First-principles data

Al2O5Si (#63) by r²SCAN => energy difference ΔE with respect to the P-1 phase 109.8 meV/atom
η2-AlCu (#12) by EAM (force field) => energy difference ΔE with respect to the P-1 phase 0.00 meV/atom